DFT results

Task: estimate the PET-OMat-S (machine-learned potential) result for Mn4Zn3GaSi4 (space group Amm2) (in the unit cell of Mn4Zn3GaGe4).
Answer: lowest optical-branch frequency at the BZ center (negative for an imaginary mode) 93.17 cm-1

Q: What does PET-OMat-S (machine-learned potential) give for Ti2NiAl3 (space group R-3m)?
A: The lowest optical-branch frequency at the BZ center (negative for an imaginary mode) is 109.0 cm-1.

Task: estimate the PBEsol result for Ti3ZnAl2 (space group Cmmm).
Answer: lowest optical-branch frequency at the BZ center (negative for an imaginary mode) 160.8 cm-1, electron-phonon coupling strength λ 0.400 and conduction-electron mean free path at 300 K 4.435 nm

Task: estimate the PBEsol result for ordered Cd0.4Zn0.6Se (space group R3m).
Answer: lowest optical-branch frequency at the BZ center (negative for an imaginary mode) 26.52 cm-1, orientation-averaged phonon thermal conductivity at 300 K 4.629 W/mK, κ_lat ⊥ c at 300 K 5.254 W/mK and isotopically pure lattice thermal conductivity κ_pure at 300 K, averaged over x, y and z 4.747 W/mK